Calculated properties

* monoclinic silicon pyrophosphate: DFT (r2SCAN) bulk modulus 86 GPa
* ABW-type LiZnAsO4·H2O: DFT (r2SCAN) bulk modulus 36 GPa